compound; space group; case; method; remark; result
4H-SiC; -; Sc–O complex (Sc_Si–O_C), 4H polytype, charge 0, spin 1/2, on the hexagonal site of C and the quasi-cubic site of Si, about C1 symmetry, nucleus: Si with 3 C at 1.86 to 1.87 Å, with the most spin; HSE06; the isotropic part lacks core polarization; "²⁹Si isotropic hf coupling (Axx + Ayy + Azz)/3 -337 MHz; A_dip(²⁹Si) (A∥ = A_iso + 2A_dip) -59.6 MHz"
Hf on W's site beside O on Se's site in free-standing monolayer 2H-WSe2; -; -; r2SCAN+rVV10; not checked against measurements; formation energy when neutral (from hcp Hf, O2 gas, bcc W and solid Se) -3.26 eV
monoclinic Ga2O3; -; Os incorporated on the Ga sublattice (Os_Ga), Ga site, CN = 6 (O), d_avg = 2.00 Å, M = 2 μB (q = +1), 1 μB (q = 0); HISS; such barriers missed their lab check, and real ones can be far lower; "classical barrier to electron trapping by the defect in charge state +1, from configuration-coordinate curves 0.09 eV; Eb (Marcus), electron capture, q = +1 0.09 eV"
Zn2SnO4; P4122; Ta incorporated on the Zn sublattice (Ta_Zn), Wyckoff 4a site, 6-fold coordinated by O, mean neighbour distance 2.13 Å; HSE06; a lower state may be missing; "ZPL for capture of a valence-band hole (initial charge state +2) 3.10 eV; Franck–Condon relaxation energy on hole trapping by the +2 charge state 0.81 eV; average phonon energy ⟨ħω⟩ for hole trapping at a defect of charge +2 73 meV; lower limit of the Huang-Rhys parameter for hole capture at q = +2 11.2; classical hole capture barrier (q = +2) 1.62 eV; peak emission energy Eem for hole capture at charge +2 (if radiative) 2.29 eV"
hydroxylated α-Al2O3(0001) termination with 15.3 μ-OH/nm²; -; "P atom (in a molecule with no bond to the surface; bonded to 3 O and C) of intact adsorbed BuPO3H2, adsorbate coverage of 0.73 per nm²"; HSE06 ΔSCF on r2SCAN+rVV10 geometries; its lab check passed, but had no case like this; P 2p3/2 binding energy (referenced to the vacuum level of the adsorbate-free surface, calibrated to one measured line) 137.66 eV
Al(CH3CH(CH2)CH3)2* + CuCl* → Al(CH3CH(CH2)CH3)2Cl* + Cu* on Al/Cu-terminated η2-CuAl(001), axes b < c < a; -; -; rev-vdW-DF2; -; "d(Cu–Cl) at the transition state for the bond being cleaved 2.48 Å; dTS(Al-Cl), forming bond 3.15 Å; absolute value of the transition-state imaginary frequency, frozen slab 46 1/cm; Bader charge on the adsorbate in the transition state (net) -0.94 e; zero-point energy contribution to the forward activation barrier -0.01 eV"
amorphous Ga-Zn oxide (Ga:Zn = 1:5); -; "Ga atom (with a share of the trapped electrons; neighbours O at 1.85, 1.86 and 1.95 Å; nearest metal Zn at 2.45 Å; 1.65 Å from the defect) at an O vacancy (charge 0; the missing O was bonded to 1 Ga and 2 Zn; nearest metals Zn at 1.6 Å, Zn at 1.6 Å, Ga at 1.6 Å, Zn at 3.2 Å and Zn at 3.4 Å)"; HSE06 ΔSCF on r2SCAN geometries; "not checked against measurements; a learned potential made the glass"; Ga 2p core-level binding energy shift relative to the Ga average in the defect-free film -0.17 eV
hydroxylated monoclinic HfO2(001) surface (7.6 bridging OH/nm²); -; "surface Hf atom (bonded to 6 O, and to F of the adsorbate; 1.1 Å below the adsorbate-free surface's top heavy atom) beside reacted MoF6 (split into F5MoO (with O from the slab, on Hf) and F (on Hf)), adsorbate coverage of 0.95 per nm²"; r2SCAN ΔSCF on r2SCAN+rVV10 geometries; "its lab check passed, but had no case like this; other products may be lower; less sure for a transition metal in a compound"; "ΔEB(Hf 4f7/2) relative to the substrate line 0.01 eV; Hf 4f7/2 XPS shift due to initial-state effects, measured from the substrate's own peak -0.24 eV; final-state (screening) contribution to the Hf 4f7/2 binding energy shift from the substrate line 0.25 eV"
planar-constrained hexagonal h-ZnO with 25% of the cations replaced by Ca; -; wz (0001) in-plane lattice, ε∥ = +3%, 1 SQS, Zn36Ca12O48; HSE06 on r2SCAN+rVV10 geometries; not checked against measurements; "anion-aligned VBM shift from the wurtzite film 0.09 eV; anion-aligned CBM shift from the wurtzite film 0.26 eV"
SiH3SiH2* on (CH3)3CN-precovered Si-terminated t-MoSi2(112) (2.4 (CH3)3CN per nm²); -; slab cell with a surface area of 1.65 nm²; RPBE//rev-vdW-DF2; "the same calculation in rev-vdW-DF2 missed its lab check on clean surfaces; the clean surface's cell may differ in width"; coverage-induced change in adsorption energy from the clean surface (positive if weaker) 0.99 eV
Si-rich hydrogenated amorphous silicon nitride (a-SiN:H, 13 at.% H, Si52N56H16 supercell); -; reaction Si-Si + HCl → Si-Cl + H-Si of one molecule with one Si-Si bond, d(Si–Si) = 2.43 Å, site selected for a low-lying TS, attacked Si (3 N + 1 Si), leaving Si (1 H + 2 N + 1 Si, at 106°, 110° and 117° to the bond); transition-state theory on r2SCAN+rVV10; "not checked against measurements; the glass is a bond-switching model; may be several orders of magnitude too high; the highest of 2 saddles; the attacked bond doesn't fully break; a higher saddle may lie on the way; no tunnelling or back reaction"; "log10 of the rate constant in s⁻¹ from the pre-reaction complex at 25 °C -7.4; common logarithm of the rate per bond in s⁻¹ at sorption equilibrium with 1 bar of gas at 25 °C -7.8"
a single Al adatom on Ti(0001) under 3% of biaxial tension; -; -; PBEsol; the program warned about an electronic state; "d_min(adatom–Ti) at the lowest-energy adsorption site 2.65 Å; perpendicular height over the clean surface's highest atom, in the most favorable site 1.93 Å; abs(μ_spin) on the adatom (Hirshfeld, lowest site) 0.02 μ_B"